## a Ga dangling bond (backed by three N) with Zn in place of the Ga near the interface of SiO2 on the polar faces of GaN, 0.7 Å into the GaN from interface 1, the Ga face, (0001), of GaN against SiO2
HISS results
remark: one site in one model; a hybrid's energy for a metal is a doubtful reference; not checked against measurements
passivation reaction energy (negative if exothermic) exchanging atoms with hcp Zn and α-Ga (Fermi level at mid-gap of GaN): 0.53 eV